Sr2PdLi (P4/mmm) / DFT (r2SCAN) / formation energy -0.27 eV per atom
orthorhombic Sr4AuHg3 (Pmm2) / r2SCAN+rVV10 / formation energy -0.60 eV per atom
cubic SrTiPb2O6 (F-43m) / DFT (PBEsol) / formation energy -2.06 eV per atom
hexagonal BiSF (P63mc) / rev-vdW-DF2 / formation energy -1.35 eV per atom